[DFT (r2SCAN)] TiCrCo (#38): magnetisation = 0.19 T, spin polarisation at Fermi level = -22 %
[r²SCAN+U] EuCoP2O7 (P-1): magnetisation = 0.36 T
[DFT (r2SCAN)] CuMnSe2 (#1): magnetisation = 0.58 T, spin polarisation at Fermi level = 92 %
[r²SCAN+U] Rb2NpBr4F2 (#12): magnetisation = 0.13 T
[DFT (r2SCAN)] Ce6TiSi2S14 (#143): magnetisation = 0.18 T
[DFT (r2SCAN)] AmGe(PO4)2 (#12): magnetisation = 0.55 T
[DFT (r2SCAN)] BaSr2CaRh (#123): magnetisation = 0.064 T, spin polarisation at Fermi level = -29 %
[DFT (r2SCAN)] Zr3Co2Rh (#123): magnetisation = 0.29 T, spin polarisation at Fermi level = 47 %
[r²SCAN+U] Ba3Cu3Sc4O12 (I4/mcm): magnetisation = 0.12 T
[DFT (r2SCAN)] CsPuSnF6 (#1): magnetisation = 0.32 T
[r²SCAN+U+rVV10] KTlNiCl6 (#163): magnetisation = 0.095 T
[r²SCAN+rVV10] NaPb2NpBr8 (#10): magnetisation = 0.11 T
[r²SCAN+rVV10] C10H16CaCuO10 (P-1): magnetisation = 0.033 T
[DFT (r2SCAN)] Ba6RhZn2 (#14): magnetisation = 0.009 T, spin polarisation at Fermi level = -9 %
[DFT (r2SCAN)] Rh2Pd13 (#2): magnetisation = 0.44 T, spin polarisation at Fermi level = -70 %
[DFT (r2SCAN)] LaY2Rh (#63): magnetisation = 0.080 T, spin polarisation at Fermi level = 9 %